DFT results

| Compound | Symmetry | Case | Method | Remark | Specific surface energy [J/m2] |
|---|---|---|---|---|---|
| alpha-BaZn2As2 | Pnma | (011) surface | r²SCAN | - | 0.68 |
| (11-2) Zr2CuAs surface | P21/m | - | r²SCAN | - | 1.55 |
| ZnIn2GeP4 | I-42m | (103) surface | r²SCAN | - | 0.87 |
| (001) Cu2CdGeTeSe3 surface | Cm | - | r²SCAN | may be polar | 0.72 |
| (12-1) BaZn(SeO3)2 surface | P21/c | - | r2SCAN+rVV10 | perhaps lowered by a distortion | 0.56 |
| (212) UVC2 surface | Pnma | - | r²SCAN | - | 2.72 |
| (11-20) 4H-GaSe surface | - | - | r2SCAN+rVV10 | - | 0.84 |
| Sb2Se2S | Pnma | (101) surface | r2SCAN+rVV10 | - | 0.30 |